As measured, Ti (P63/mmc) has a mean surface energy of 1.7 J/m². Calculations on an α-titanium(0001) slab (4.6 Å thick) with PET-MAD-S 1.6 (machine-learned potential) yield a surface energy of 2.2 J/m2.
Calculations on AlBCO [P3m1] with LDA (remark: doubtful) yield a hole mass (harmonic mean over directions) of 0.595 m_e.